Simulation summary

Q: What does PET-OMat-S (machine-learned potential) give for monoclinic NbPd<sub>2</sub>CoSi<sub>4</sub> [Pm, No. 6]?
A: The atomic volume is 14.3 Å3/atom.

Task: estimate the GAM result for cubic ordered HgS<sub>0.25</sub>Te<sub>0.75</sub> [P-43m, No. 215] (-0.75% (001) biaxial strain).
Answer: atomic volume 36.3 Å3/atom

Task: estimate the LDA result for rhombohedral ZrWCSi [R3m, No. 160] (remark: doubtful: it includes the strain energy of another functional's geometry).
Answer: E<sub>f</sub> -0.38 eV atom⁻¹

Task: estimate the LDA result for cubic Ca<sub>6</sub>HfS<sub>8</sub> [Fm-3m, No. 225] (uniaxial strain ε = +1.5% along [111]).
Answer: calculated smallest direct gap 2.079 eV